{"formula": "cubic TiMo3", "sg": "Fm-3m, #225", "xc": "RPA@PBEsol", "remark": "doubtful: it includes the strain energy of another functional's geometry", "ΔEf [eV per atom]": -0.10}
{"formula": "Heusler GdPd2In", "xc": "MS-B86bl", "remark": "doubtful: it includes the strain energy of another functional's geometry", "ΔEf [eV per atom]": -0.78}
{"formula": "rhombohedral ordered Mg0.2Hg0.4Zn0.4Te", "sg": "R3m, #160", "xc": "r2SCAN+SOC", "remark": "doubtful: it includes the strain energy of another functional's geometry", "ΔEf [eV per atom]": -0.50}
{"formula": "monoclinic Ge5Se5S", "sg": "Cm, #8", "xc": "PET-OMat-S (machine-learned potential)", "ΔEf [eV per atom]": -0.20}
{"formula": "tetragonal Y5IrZn4", "sg": "P4/mmm, #123", "xc": "SevenNet-l3i5 (machine-learned potential)", "ΔEf [eV per atom]": -0.50}
{"formula": "rhombohedral InAlTe3", "sg": "R3m, #160", "case": "isolated sheet, 1 ML", "xc": "HSE06+D3(BJ)", "remark": "doubtful: it includes the strain energy of another functional's geometry", "ΔEf [eV per atom]": -0.26}
{"formula": "monoclinic Hf2Zr3BN4", "sg": "C2/m, #12", "xc": "SCAN+rVV10", "remark": "doubtful: it includes the strain energy of another functional's geometry", "ΔEf [eV per atom]": -1.81}
{"formula": "tetragonal Co3Ni2Si10", "sg": "I4/mmm, #139", "xc": "r2SCAN+rVV10", "ΔEf [eV per atom]": -0.44}